[r2SCAN+rVV10] TaMo3S5Te3 (Pm, #6), neutral point defect Ta(Te) (site 1 of 3), 24-atom cell (remark: doubtful: the average over energy may be far from the value at the Fermi level itself, and can even change the other way): density of states within about 0.4 eV of the Fermi energy = 0.291 states/eV per atom
[r2SCAN] Cd5ZnSeTe5 (P3m1, #156), point defect As(Te) (site 4 of 5), 1 in 15: cell length a = 4.490 Å, unit-cell edge length c = 22.37 Å, average distance from the dopant site to its 4 nearest neighbors = 2.588 Å, per-atom volume change ΔV/V_0 = -1.538 %